First-principles data

When rock salt indium nitride (-2.4% biaxial strain parallel to (001)) is calculated with LDA, the energy relative to the unstrained cell is 16.49 meV/atom and the mean in-plane stress, positive in tension is -9.206 GPa.

When Zr2Co2Ni [Immm] (+0.8% biaxial strain in the (001) plane) is calculated with r²SCAN, the volume is 15.0 Å³/atom.

When ZrCuAl [Imma, no. 74] is calculated with PBEsol+SOC (remark: doubtful: a missing or small moment may come from starting with too little spin, or none), the largest spin moment on one atom is 0.000 μB.

We ran PET-OMAD-S (machine-learned potential) on Pb2SeTe [Imma] and found that its volume is 31.0 Å³/atom.

We ran r²SCAN on Li4Nb4SO7 [Cm, no. 8] and found that its lattice constant a is 22.43 Å, its lattice constant b is 2.960 Å, its lattice constant c is 5.114 Å, its density is 5.433 g/cm³, its mean distance to the nearest neighbour is 2.100 Å and its β of the conventional cell is 101.9 °.

We ran SevenNet-0 (machine-learned potential) on Y4Ta2O11 [P-1, no. 2] and found that its shear modulus (Hill average) is 69.77 GPa, its Young's modulus (Hill average) is 183.4 GPa, its Poisson's ratio (Hill average) is 0.314, its longitudinal speed of sound in a polycrystal is 6.181 km/s, its transverse speed of sound in a polycrystal is 3.217 km/s and its elastic Debye temperature is 456.4 K.

When Ga2SeS [P-6m2] is calculated with PET-OMAD-S+D3(BJ) (machine-learned potential), the lowest optical phonon at the zone centre (negative if imaginary) is 24.86 cm⁻¹.

We ran Stillinger-Weber (force field) on Hg5SeTe4 [I-4m2, no. 119] and found that its volume is 32.5 Å³/atom.

When LuZn2SbO6 [R3, no. 146] is calculated with HSE (remark: doubtful: it includes the strain energy of another functional's geometry), the formation energy is -2.07 eV/atom.

We ran GGA-PBEsol on a nanosheet of Ge2SeTe and found that its lowest optical phonon at the zone centre (negative if imaginary) is 60.50 cm⁻¹.

When LuScCu2O2Se2 [P4mm, no. 99] ([110] axis strained uniaxially by -1.5%) is calculated with RS-DDH, the calculated smallest direct gap is 2.092 eV and the median energy of the optical transitions is 6.079 eV.

When U2CoS5 [C2/c, no. 15] (+1.5% biaxial strain parallel to (001)) is calculated with HSE (remark: doubtful), the calculated band gap is 1.11 eV.